First-principles data

Crystal & Space group & Case & Functional & Remark & Result \\
\hline
Hf$_{3}$Lu$_{4}$O$_{12}$ & #148 & - & DFT-r2SCAN & - & crystal density 9.95 g/cm^3; energy relative to the most stable decomposition products 85 meV/atom; cohesion energy 7.48 eV atom⁻¹ \\
Re$_{2}$Pr$_{3}$O$_{9}$ & #2 & - & DFT-r2SCAN & 4f moments left out & total magnetic moment per atom 0.00 μB/atom \\
ordered Mg$_{0.5}$Zn$_{0.5}$Se$_{0.5}$S$_{0.5}$ & #156 & antimony-on-sulfur substitution (SbS) & r2SCAN, against HSE06's band edges & - & donor ionization energy ΔE$_{D}$ from the conduction band edge 2.38 eV; acceptor ionization energy 1.50 eV; deepest defect level measured from the nearest band edge 1.50 eV \\
KOCN (potassium cyanate) & #46 & - & DFT-r2SCAN & - & volume 15.9 Å3/atom \\
Heusler SnPd$_{2}$Dy & - & - & DFT-r2SCAN & - & formation energy from the elements -0.91 eV atom⁻¹ \\
cubic cadmium peroxide(511) surface & #205 & - & DFT-r2SCAN & may be polar & surface energy 0.84 J m-2 \\
Ho3TlC & Pm-3m & (310) surface & r2SCAN+rVV10 & - & electron work function 3.06 eV \\
Ni$_{12}$Mn$_{3}$Mo & #229 & - & DFT-r2SCAN & - & volume 11.3 Å3/atom \\
AuAgSe$_{4}$(100) surface & #11 & - & DFT-r2SCAN & - & surface energy 0.18 J m-2 \\
V2Ru3Be & P-3m1 & (10-11) surface & DFT-r2SCAN & - & electron work function 4.59 eV \\
ZnCuAgSiTe$_{4}$(102) surface & #82 & - & HSE06, as a correction to r2SCAN+rVV10 & a learned potential puts a cut that couldn't be used 0.06 J/m² lower & HSE06 depth of the valence band maximum below the vacuum level 5.29 eV; EA (HSE06, most stable surface) 3.52 eV \\
AuPd$_{4}$B & #12 & - & DFT-r2SCAN & - & formation energy from the elements -0.22 eV atom⁻¹ \\